First-principles data

Experiment gives Al2Se3 (wurtzite, P63mc) a band gap of 3.1 eV (298 K).
Task: estimate the GW (G0W0 from PBE) result for Al2Se3 (P-3m1).
Answer: theoretical lowest direct bandgap 1.909 eV